First-principles data

| Formula | Space group | Case | Method | Remark | Result |
|---|---|---|---|---|---|
| Sc2Ge3(011) surface | Immm | - | r²SCAN | - | work function 4.2 eV |
| Tm2Zn17 | R-3m | - | r²SCAN with the coupling to phonons | - | Sommerfeld coefficient γ in r2SCAN 11.78 mJ/(mol K²) |
| defect chalcopyrite HgAl2Te4 | - | bands: hse06, direction: fastest, kelvin: 300, field: 100, length: 50, height: 0.45 | ensemble Monte Carlo (on r²SCAN's valleys corrected by HSE06, with an input set by hand) | with an input chosen by hand | electron mobility along the field by Monte Carlo 290 cm²/(V s) |
| AgCuZnSiTe4 | I-4 | temperature: 300 | HSE | - | lattice thermal conductivity in its best direction at 300 K by the Boltzmann equation in HSE06 3.03 W/(m K); mean lattice thermal conductivity with one isotope of each element at 300 K by the Boltzmann equation in HSE06 2.84 W/(m K); share of the heat-carrying phonons' scattering that is by four-phonon collisions at 300 K by the Boltzmann equation in HSE06 15.2 %; free path beyond which half of the heat is carried at 300 K by the Boltzmann equation in HSE06 78.5 nm; lattice thermal conductivity along a at 300 K by the Boltzmann equation in HSE06 3.03 W/(m K); lattice thermal conductivity along b at 300 K by the Boltzmann equation in HSE06 3.03 W/(m K) |